DFT results

| crystal | space group | functional | shear elastic modulus [GPa] | elastic modulus [GPa] | observed |
|---|---|---|---|---|---|
| Ti₂ZnN | Cmcm, No. 63 | DFT-r2SCAN | 111 | 273 | - |
| Sr₂NiTaO₆ | I4/m, No. 87 | DFT-r2SCAN | 72 | 190 | - |
| Mg₃Ru₂ | P4₁32, No. 213 | DFT-r2SCAN | 55 | 143 | - |
| Sr₃LaNb₃O₁₂ | R3, No. 146 | r2SCAN+rVV10 | 65 | 167 | - |
| Sr₂Ir₃Ga₉ | C2/c, No. 15 | DFT-r2SCAN | 62 | 156 | - |
| KCuHfS₃ | Cmcm, No. 63 | r2SCAN+rVV10 | 32 | 79 | - |
| Lu₂CoGa₈ | P4/mmm, No. 123 | DFT-r2SCAN | 55 | 137 | - |
| Mn₃Ta₂O₈ | I4₁/a, No. 88 | r2SCAN+U | 47 | 126 | - |
| PrGeSi | Imma, No. 74 | DFT-r2SCAN | 20 | 56 | - |
| Nd₆NpO₁₂ | R-3, No. 148 | DFT-r2SCAN | 58 | 152 | - |
| Ca₃SiO₅ (C3S) | P6₃mc, No. 186 | DFT-r2SCAN | 56 | 142 | Ca3SiO5 (phase not stated): Young's modulus 135 GPa |
| α-gallium mononitride | - | r2SCAN+rVV10 | 114 | 287 | shear modulus 121 GPa (hexagonal, Voigt average of measured single-crystal stiffnesses), Young's modulus 305 GPa (hexagonal, Voigt average of measured single-crystal stiffnesses) |
| Zn₂VN₃ | Cmc2₁, No. 36 | r2SCAN+rVV10 | 66 | 176 | - |
| Mg₂Al₂Po₅ | P-3m1, No. 164 | r2SCAN+rVV10 | 15 | 39 | - |
| Mn₄C | Pm-3m, No. 221 | DFT-r2SCAN | 94 | 216 | - |
| TiW₃ | Immm, No. 71 | DFT-r2SCAN | 94 | 251 | - |